First-principles data

ωB97M-V//ωB97X-D3(BJ) gives the gas-phase dissociation guan⁻ → (CH3)2CHNCNCH(CH3)2⁻ + NMe2 (parent molecule: the neutral radical of the N,N'-diisopropyl-2-dimethylamidoguanidinato ligand) (remark: not checked against measurements) an energy change on dissociation at 0 K of 3.25 eV.
ωB97M-V//ωB97X-D3(BJ) predicts that SbFCl2⁺ → Cl⁺ + SbFCl in the gas phase (remark: not checked against measurements) has an energy change on dissociation at 0 K of 5.72 eV.
ωB97M-V//ωB97X-D3(BJ) gives the gas-phase dissociation SeCl(NHMe)⁻ (in loosely held pieces) → SeCl⁻ + NHMe (remark: not checked against measurements) an energy change on dissociation at 0 K of 1.90 eV.
ωB97M-V//ωB97X-D3(BJ) gives the gas-phase reaction RuO2(OH)⁻ → RuO(OH)⁻ + O (remark: not checked against measurements; a ground state's spin is unsure) an energy change on dissociation at 0 K of 5.74 eV.